orthorhombic N6NaZr4 in Cmcm by r2SCAN -> net spin moment 0.00 μB per atom
CuZn3Al2 in P63/mmc by r2SCAN+rVV10 -> net spin moment 0.00 μB per atom